We ran ωB97M-V/SMD//B3LYP-D4 on the aqueous-phase H3O⁺-promoted hydrolysis of the Si–O linkage in a Si(OSiH3)2(NH2)-OSiH3 cluster representing silicon oxynitride (associative pathway, 3 additional explicit waters, etchant concentration 1 mol/L) (remark: this method missed its lab check; the change with temperature is unreliable) and found that its ΔG‡ at 80 °C (maximum rise in G from the reactants or any prior minimum) is 39.3 kJ mol⁻¹, its log10 of the pseudo-first-order Eyring rate constant per bond in s⁻¹ at 80 °C and 1 mol/L etchant is 7.1, its ΔG‡ at 160 °C (maximum rise in G from the reactants or any prior minimum) is 56.5 kJ mol⁻¹ and its log10 of the pseudo-first-order Eyring rate constant per bond in s⁻¹ at 160 °C and 1 mol/L etchant is 6.1.
When interstitial B at the (113) twin boundary in C54 TiSi2 (most stable interstitial site, one solute atom per 0.72 nm², with a the shortest axis and c the longest) is calculated with r²SCAN (remark: not checked against measurements), the segregation energy, E_seg, with the solute at an interstitial site in bulk TiSi2 as reference (negative for attraction) is -0.74 eV.
We ran B3LYP-D4/C-PCM with no outer waters on aqueous-phase [Ru(C5H7O2)(OH)(H2O)3]+ (octahedral, doublet, ligand bound by 2 carbonyl O; ligand, in any protonation state: acetylacetonate) and found that its bond distance d(O–H) for the H with the most positive atomic charge is 0.973 angstrom, its zero-point energy is 531.8 kJ mol⁻¹ and its coordination number of Ru is 6.
We ran HSE06 on substitutional B on the Ga site complexed with substitutional O on the N site (B_Ga–O_N) in gallium nitride (lowest formation energy configuration for each q) (remark: not checked against measurements) and found that its variation in defect formation energy with Fermi level at the top of the valence band, charge state +1, isotropic volume change of -1.5% is -163 meV, its variation in defect formation energy with Fermi level at the top of the valence band, charge state +1, isotropic volume change of +1.5% is 152 meV, its ΔE_form (-2% biaxial strain, (001) plane, q = +1, EF at VBM) is -187 meV, its ΔE_form (+2% biaxial strain, (001) plane, q = +1, EF at VBM) is 244 meV, its change in defect formation energy at -1% strain under uniaxial stress along [100] for charge state +1, most favorable orientation, Fermi level at the VBM is -66 meV and its change in defect formation energy at +1% strain under uniaxial stress along [100] for charge state +1, most favorable orientation, Fermi level at the VBM is 19 meV.
When substitutional Ag on the In site (Ag_In) in indium phosphide (1×10²⁰ cm⁻³ of defects in the -2 charge state, neglecting phonon-carrier scattering) is calculated with HSE06 (partly with r2SCAN force constants) + T-matrix and Boltzmann transport (remark: the same calculation in r2SCAN missed its lab check on dopants that give free carriers; the defect's scattering is probably a little low; the change in the bonds probably reaches beyond the atoms calculated), the κ_lat at 300 K with the defect modeled as a pure force-constant perturbation is 32.2 W m-1 K-1.
When a Zn atom (bonded to 5 O; to 4 O without the defect; 3.97 Å from the defect) at an O vacancy holding one H (charge -1; as H on metal; the missing O was bonded to 1 In, 2 Ga and 1 Zn; nearest metals Zn at 1.6 Å, In at 2.0 Å, Ga at 2.3 Å, In at 3.2 Å and Ga at 3.4 Å) in amorphous InGaZnO4 of low density (5.24 g/cm³) is calculated with HSE06 on r2SCAN geometries (remark: such values missed their lab check; a learned potential made the glass; it may ionize in a larger cell; metals trap two of the electrons, and in HSE06 such forms are almost never as stable as charge +1), the QCC C_Q for Zn-67 is 15.2 MHz.
We ran transition-state theory on rev-vdW-DF2//r2SCAN+rVV10 on the reaction [C2H5O]* + MoOCl4 → Cl* + [C2H5O]MoOCl3 at a full inhibitor layer of ethanol (bound by EtOH + OH* → C2H5O* + H2O; 5.4 per nm²) on amorphous Al2O3 with 7.2 OH per 100 Å² of surface (1.11 nm² periodic slab, gas held at 10 Pa) (remark: not checked against measurements; from a constrained structure, not a true saddle; one patch of a glass that a learned potential made; the slab has a lower form; with estimated vibrations) and found that its Arrhenius activation energy of the surface reaction starting from the adsorbed state at 400 °C is 0.43 eV, its log10 of the first-order rate constant for reaction of the adsorbed species, in s⁻¹, at 400 °C is 9.6, its log10(k_rev/s⁻¹) at 400 °C is 7.9 and its log10 of the reactive uptake coefficient at 400 °C is -4.4.
When an O atom (neighbours Ga at 1.85 Å (which has 4 O), Zn at 1.89 Å (4 O), In at 2.16 Å (4 O); 2.81 Å from the defect) at an O vacancy (charge +1; the missing O was bonded to 2 In and 2 Zn; nearest metals In at 2.0 Å, Zn at 2.1 Å, Zn at 2.3 Å, In at 2.8 Å and Zn at 3.2 Å) in amorphous phase of In-Ga-Zn-O with 1:3:2 cation stoichiometry is calculated with HSE06 on r2SCAN geometries (remark: not checked against measurements; a learned potential made the glass; this form is never the stable one in HSE06), the ¹⁷O a_iso is -113 MHz, the principal value of A(¹⁷O) with the smallest magnitude is -101 MHz, the principal ¹⁷O HFCC (middle in magnitude) is -102 MHz and the oxygen-17 principal hyperfine parameter A of largest magnitude is -136 MHz.
We ran transition-state theory on optB88-vdW//r2SCAN+rVV10 on the reaction O-H* + Mo(NtBu)2(NMe2)2 → O-Mo(NtBu)(NHtBu)(NMe2)2* (Mo(NtBu)2(NMe2)2 = bis(tert-butylimido)bis(dimethylamido)molybdenum) on hydroxylated m-ZrO2(-111) with 4.5 bridging OH/nm² (1.33 nm² periodic slab, gas held at 10 Pa) (remark: r2SCAN+rVV10 missed its lab check on sticking probabilities; includes a rearrangement of the surface; the product can fall back, so it assumes a further step that takes 1 s; the product is barely a minimum) and found that its base-10 logarithm of the per-site net rate in s⁻¹ at 150 °C, assuming no competing reactions is -3.7, its base-10 logarithm of the per-site net rate in s⁻¹ at 250 °C, assuming no competing reactions is -4.6, its base-10 logarithm of the per-site net rate in s⁻¹ at 350 °C, assuming no competing reactions is -7.2 and its base-10 logarithm of the per-site net rate in s⁻¹ at 450 °C, assuming no competing reactions is -9.1.
When the reaction SiH2Cl2(g) → SiHCl2* + H* (dissociative adsorption) at two neighbouring rebonded atoms at a step's foot (bare Si and bare Si) on rebonded SB steps on clean Si(001)-(2×1) (surface cell area 4.73 nm²) is calculated with RPBE//r2SCAN+rVV10 (remark: not checked against measurements; the steps were kept buckled, though a level form with spins is lower in some methods), the E_ads of the unreacted molecule (negative = bound) is 0.16 eV.
We ran harmonic transition-state theory on rev-vdW-DF2 on the reaction cyclo[CH2CH2CH2CH2CH2]* → cyclo[CH2CH2CH2CH2CH]* + H* on Si-terminated MnP-type RhSi(011) (axes b < a < c) (remark: this method missed its lab check on barriers) and found that its log10 k_fwd (s⁻¹) at 200 °C is 2.3, its log10 k_fwd (s⁻¹) at 300 °C is 4.0, its log10 k_fwd (s⁻¹) at 400 °C is 5.3, its log10 kb (s⁻¹ per site, unit coverages) at 300 °C is 1.5 and its common logarithm of the reaction probability per molecule striking the surface from the gas at 300 °C is -7.8.
We ran HISS on V_O near the HfO2/Si(001) interface (0.3 Å into the amorphous HfO2 from interface 1, the upper (001) face of Si against HfO2) (remark: one site in one model; a metastable level in HSE06; a lower structure may be missing; the same calculation in HSE06 missed its lab check) and found that its thermodynamic charge-state transition energy (+2/+1) from the top of the silicon valence band is 0.26 eV.
We ran RPBE on vacancy-assisted diffusion of substitutional Cu on Nb sites in niobium (path: the lowest for long-range travel) (remark: an unconfirmed saddle; the same calculation in PBEsol missed its lab check) and found that its volume of migration, defined as +∂Em/∂p is 2.3 Å^3, its lowest slope of migration energy vs. tensile biaxial strain in the (110) plane among hop orientations is -54 meV/%, its highest slope of migration energy vs. tensile biaxial strain in the (110) plane among hop orientations is 30 meV/% and its strain derivative of the migration barrier for uniaxial stress along [100] (tensile strain positive) is -7 meV/%.
We ran rev-vdW-DF2 on the reaction IrO(cod)* → Ir(cod)* + O* on Ir(211) (cod: 1,5-cyclooctadiene) (remark: this method missed its lab check) and found that its transition-state energy relative to the adsorbed reactant is 0.33 eV.
When an O atom (bonded to 1 C at 1.45 Å and 1 Si at 1.68 Å with an angle of 120°; 4.1 Å from the defect's centre; 0.5 Å into the amorphous SiO2 from the interface at the C face (000-1) of 4H-SiC) at an O vacancy (charge -1; spin moment 1 μB; 1.7 Å into the amorphous SiO2 from the interface at the C face (000-1) of 4H-SiC) in a stack of SiO2 on the {0001} faces of 4H-SiC is calculated with PBEsol ΔSCF on HSE06 geometries (remark: atoms' shifts narrowly missed their lab check; one small model of the interface; the mean of any spin-split line), the O 1s core-level shift relative to the same atom in the defect-free structure is -0.26 eV.
We ran r2SCAN+rVV10//rev-vdW-DF2 on SiH2N(CH3)2 adsorbed on Si-terminated Mo3Si(110) (remark: the same calculation in rev-vdW-DF2 missed its lab check) and found that its reaction energy of formation from gaseous CH4, NH3, SiH4 and H2 is -0.18 eV.